Computed values

GW (G0W0 from PBEsol) run on monoclinic Hf4 S10 Zr1 in C2/m, no. 12, +1.5% shear strain between [010] and [001] finished: theoretical minimum vertical band gap = 1.837 eV
PET-OMAD-S (machine-learned potential) run on tetragonal B2 Ga1 Ir2 in I4/mmm, no. 139 finished: V/N = 11.2 Å³ per atom